- cubic BaF2 in Fm-3m, no. 225, fluorite structure, uniaxial tension along [110], all other stress components relaxed: r²SCAN (remark: past the first instability in r2SCAN) ΔV/V_0 at 17.5% tensile strain 8.7 %, ΔV/V_0 at 20% tensile strain 10.4 %, ΔV/V_0 at 22.5% tensile strain 12.2 %, ΔV/V_0 at 25% tensile strain 14.1 %, ΔV/V_0 at 27.5% tensile strain 16.1 %, ΔV/V_0 at 30% tensile strain 18.2 %
- amorphous In-Zn oxide (In:Zn = 1:2), In atom (bonded to 5 O; 3.20 Å from the defect) at an O vacancy holding one H (charge +1; as H on metal; the missing O was bonded to 5 Zn; nearest metals Zn at 1.9 Å, Zn at 2.0 Å, Zn at 2.1 Å, Zn at 2.4 Å and Zn at 2.5 Å): LAK on r²SCAN geometries (remark: such values missed their lab check, which had only other elements; a learned potential made the glass) C_Q(¹¹⁵In) -162 MHz
- interstitial-type H defect near the interface of an orthorhombic HfO2(100) layer on non-crystalline Al2O3, 3.5 Å from interface 1 in a-Al2O3, bonded to 1 O for q = +1 and to 2 Al for q = -1: r²SCAN (remark: one site in one model; its depth differs with its charge; the same calculation in HSE06 missed its lab check) (+1/-1) charge transition level above the VBM of orthorhombic HfO2 3.26 eV
- pristine ZrN(100), ordered monolayer of the amine C12H27N (R-NH2 → RNH2*, R = dodecyl), 4.77 molecules/nm², 1 per cell: rev-vdW-DF2 (remark: not checked against measurements) energy of reaction per attached molecule starting from the unfunctionalised substrate and the gas (negative if downhill) -1.83 eV, reaction energy per unit area relative to the uncoated surface and gas-phase molecules (negative = favorable) -8.7 eV/nm², work function of the surface without the monolayer 2.73 eV
- adsorbate-free Cu(111), one impact of a neutral 25 eV F atom, incidence along the surface normal, lateral distance 0.71 Å to one Cu at the top and 1.90 Å to another Cu at the top, slab temperature 0 K, at peak projectile force: r²SCAN molecular dynamics (remark: one trajectory, not a mean) net force on the projectile 73.0 eV/Å, d(projectile–nearest Cu) 1.17 angstrom, projectile depth coordinate measured from the host's highest atom (positive into the solid) -0.81 angstrom, E_kin,proj 11.50 eV
- gas-phase formation of SiHI2CH3 and CH4 from SiHI(CH3)2 and HI by protonolysis: transition-state theory with Eckart tunneling on ωB97M-V//ωB97X-D3(BJ) (remark: this method missed its lab check on rates) log10 k at 100 °C (high-pressure limit, k in cm³ molecule⁻¹ s⁻¹) -35.9, log10 k at 200 °C (high-pressure limit, k in cm³ molecule⁻¹ s⁻¹) -31.1, log10 k at 300 °C (high-pressure limit, k in cm³ molecule⁻¹ s⁻¹) -28.0, log10 k at 400 °C (high-pressure limit, k in cm³ molecule⁻¹ s⁻¹) -25.8
- Ir(111) slab with a p(2×2) array of O adatoms in threefold fcc positions (¼ monolayer), F atom (bonded to Ir of the surface; one of 2 alike) of reacted SF4 (split into F2OS (with O from the slab, on Ir) and 2 × F (on Ir)), adsorbate coverage of 0.98 per nm²: PBEsol ΔSCF on r²SCAN+rVV10 geometries (remark: not checked against measurements; other products may be lower) ΔE_B(F 1s) + Φ(adsorbate-free surface), relative to the average over 4 F bonded to S in gaseous SF4 -6.10 eV
- free-standing (001) slab of polar orthorhombic (Pca21) ZrO2 with 3 cation layers, polar axis along c, clean surfaces: r²SCAN+rVV10 (remark: not checked against measurements; it may have no barrier to the lower form; only metastable) cation interlayer distance d_1,2, counted from the positive polar face 2.455 angstrom, cation interlayer distance d_2,3, counted from the positive polar face 2.526 angstrom
- Si vacancy near the SiO2 interface on both polar faces of 4H-SiC (model 3), 5.8 Å into the 4H-SiC from interface 1, the Si face, (0001), of 4H-SiC against SiO2, at a site bonded to 4 C, Fermi level at the VBM of 4H-SiC, against Si: HSE (remark: one site in one model; the defect moves or rebonds away from this site; includes a wider rearrangement of the stack; not checked against measurements) ΔE_f, charge state +1 5.11 eV
- 2H-phase WSe2 (P63/mmc) with 2.08% Si-for-Se substitution (dopant concentration 6.7×10²⁰ cm⁻³), layered bulk, neutral dopants in a periodic supercell, undoped r2SCAN+rVV10 lattice parameters, without SOC: LAK on r²SCAN+rVV10 geometries (remark: not checked against measurements; one dopant per cell can't show mixed charge states) no. of free carriers per dopant (host conduction or valence band) 0.00
- am-HfO2 with a surface OH concentration of 6.7 per nm², C atom (in C6H18N3Zr; bonded to 3 H and N; one of 6 alike) of the adsorbed product of the step O-H* + Zr(NMe2)4 → O-Zr(NMe2)3* + HNMe2, adsorbate coverage of 0.84 per nm²: HSE06 ΔSCF on r²SCAN+rVV10 geometries (remark: not checked against measurements; one small patch, and a learned potential made the glass; the product may have lower forms) ΔE_B(C 1s) referenced to the mean of 8 C atoms bonded to 3 H and N in gas-phase TDMAZ -1.25 eV
- Ni3Al in Pm-3m, L12 structure, in tension along [110], other stresses relaxed: r²SCAN true stress at 8.4% elongation 12.1 GPa, true stress at 10% elongation 11.8 GPa